Calculated properties

amorphous InGaZnO4 surface at a coverage of 6.9 OH per nm², Ti atom (in C4H13N2OTi; bonded to O and 2 N, and to 2 O of the surface) of the adsorbed product of the step O-Ti(NMe2)3* + H2O → O-Ti(NMe2)2(OH)* + HNMe2 (earlier: Ti(NMe2)4 binds at O-H and loses NMe2 as HNMe2), surface concentration Γ = 0.86 nm⁻² by r²SCAN+rVV10 (remark: one small patch, and a learned potential made the glass; the surface is metastable, as it has a lower form; the product may have lower forms) -> interatomic distance between bonded Ti and O atoms 1.85 Å, length of the shortest titanium–nitrogen bond 1.88 Å, longest Ti–N bond 2.19 Å, minimum adsorbate–substrate bond length d(Ti–O) 1.93 Å, longest Ti–O bond length to the surface 1.99 Å, z coordinate relative to the highest non-hydrogen atom of the slab without adsorbate 0.6 Å